Simulation summary

Task: estimate the GFN1-xTB (tight binding) result for the point defect Ge(C)^{0} (site 1 of 3) in monoclinic GeSi2C3 (Cm) (cell size N_atoms = 54) (remark: doubtful: the cell isn't fully relaxed).
Answer: theoretical maximum gap around the Fermi energy 1.023 eV and theoretical HOMO-LUMO energy gap ΔEHL 1.023 eV

Q: What does HSE06 hybrid DFT give for the point defect Na(Ge) in cristobalite-type GeO2 (P4_12_12) (substituted fraction x = 1/8)?
A: The theoretical maximum gap around the Fermi energy is 3.480 eV, the theoretical HOMO-LUMO energy gap ΔEHL is 3.480 eV, the total spin magnetic moment of the cell is 1 Bohr magnetons and the highest spin moment of any atom is 0.452 Bohr magnetons.
In experiments on undoped GeO2 (rutile, P42/mnm), the band gap is 4.68 eV.

Q: What does rSCAN give for the point defect Sb(Cd) (site 5 of 5) in monoclinic Cd5HgSe5Te (Cm) (substituted fraction x = 1/15)?
A: The theoretical maximum gap around the Fermi energy is 0.812 eV and the theoretical HOMO-LUMO energy gap ΔEHL is 0.000 eV.

Q: What does HSE06 hybrid DFT give for the point defect Mg(Ga)^{0} (site 2 of 2) in tetragonal Mg3Ga2Si3N8 (P-4) (cell size N_atoms = 32)?
A: The theoretical maximum gap around the Fermi energy is 3.994 eV, the theoretical HOMO-LUMO energy gap ΔEHL is 0.000 eV, the total spin magnetic moment of the cell is 1 Bohr magnetons and the highest spin moment of any atom is 0.171 Bohr magnetons.